First-principles data

Ag1 K2 O4 Sb1 in I-4 was studied in PBEsol+D3, where its computed electronic band gap equals 0.62 eV.

2H-gallium arsenide (+1.5% biaxial strain in the (11-20) plane) was studied in r2SCAN+D3(BJ)-ATM, where its elastic strain energy equals 5.135 meV atom⁻¹ and its average in-plane normal stress (+ tensile, − compressive) equals 2.399 GPa.